| formula | symmetry | case | theory | formation energy E$_f$ [eV] |
|---|---|---|---|---|
| Ga$_3$PAsSb | P3m1, no. 156 | neutral point defect Sb$_{\mathrm{As}}$, 24-atom host supercell, chemical potentials taken from the elemental phases | PET-OMAD-S (machine-learned potential) | 0.5 |